Computed values

unimolecular decomposition of CF2BrI(g) to CFBrI(g) and F(g) | PBE0-D3(BJ)//ωB97X-D3(BJ) (remark: not checked against measurements) | bond strength (BDE, 0 K): 4.63 eV